{"compound": "orthorhombic SrNd2Os3Si9", "space_group": "Fmm2", "system": "(011) surface plane", "method": "r²SCAN", "surface formation energy [J/m²]": 1.4}
{"compound": "orthorhombic LiTlMg2Zn4S8", "space_group": "Pmn21", "method": "r2SCAN+rVV10", "formation energy [eV/atom]": -1.1}
{"compound": "hexagonal Ta7Rh21Pt12", "space_group": "P-6m2", "method": "GGA-PBEsol", "formation energy [eV/atom]": -0.5}
{"compound": "monoclinic Zn24Se6S17", "space_group": "Pm", "system": "neutral vacant Zn site (Va_Zn)", "method": "r²SCAN", "change in net magnetic moment per vacancy [μ_B]": 0.00}